Computed values

## Ca5Sn4O13 (Ruddlesden-Popper), unstressed
HSE06 on r2SCAN+rVV10 geometries results
remark: not checked against measurements
energy relative to 4 perovskite CaSnO3 + 1 rock-salt CaO: 62.3 meV per formula unit

## the transition state for diffusion of P into the Ru(10-11) surface, 1.5 P atoms/nm², between its most stable site on the surface and that 2.15 to 4.3 Å deep
rev-vdW-DF2 results
remark: the saddle leads to a state with a displaced host atom
vibrational frequency of P in the fixed host (lower of two modes across the path): 438 cm⁻¹
vibrational frequency of P in the fixed host (higher of two modes across the path): 536 cm⁻¹